Computed values

Formula, Space group, Case, Theory, Work function [eV]
cubic ordered Mg₀.₇₅Cd₀.₂₅, Pm3̄m, "(111) surface plane, d_slab = 7.5 Å", PBE, 3.87